| Compound | Case | Theory | Remark | ⁶⁷Zn quadrupole coupling C_Q (eQV_zz/h) [MHz] |
|---|---|---|---|---|
| low-density amorphous InGaZnO$_{4}$ (4.75 g/cm³) | Zn atom (bonded to 4 O; 3.95 Å from the defect) at an O vacancy holding one H (charge +1; as H on metal; the missing O was bonded to 2 In, 1 Ga and 1 Zn; nearest metals Zn at 2.1 Å, Ga at 2.2 Å, In at 2.6 Å, In at 2.7 Å and Ga at 3.3 Å) | HSE06 on r2SCAN geometries | such values missed their lab check; a learned potential made the glass | 32.1 |